DFT results

Within AM05, a (001) slab of Mo2VO6 [#136] (thickness t = 16.6 Å) (remark: doubtful: it includes the strain energy of another functional's geometry) is found to have a surface energy of 1.5 J/m².

A (010) slab of LaBiO2Se [#11] (thickness t = 6.1 Å) was studied in HSEsol+SOC, where its computed smallest direct gap equals 2.647 eV.

A (001) slab of NbSi [#198] (thickness t = 10.0 Å) was studied in DFT (r2SCAN), where its surface energy equals 2.0 J/m².

Sn substituting for Pt in L12 Pt3In [Pm-3m] (1 in 24) was studied in hybrid DFT (HSE06) (remark: doubtful), where its substitution energy equals -1.0 eV.

Within MS-PBEl, the (101) surface of LaAuO [P4/nmm] (14.1 Å film) is found to have an ionization potential of 4.0 eV.

Ti2PdGe2 [#127] was studied in hybrid DFT (HSE06), where its density of states within about 0.4 eV of the Fermi level equals 0.429 states/eV per atom.

A (010) slab of V4Pd [#69] (thickness t = 6.4 Å) was studied in MEAM (force field), where its surface energy equals 2.5 J/m².

Within hybrid DFT (HSE06), a (100) slab of SrAuP [#119] (thickness t = 8.6 Å) is found to have a work function of 3.2 eV.